When tetragonal Ba4Mg4Cu3Ag [I4mm] is calculated with r²SCAN+SOC (remark: doubtful: it includes the strain energy of another functional's geometry), the BaMgCu–BaMgAg mixing energy (P4/nmm endmembers as reference) is 3.714 meV atom⁻¹.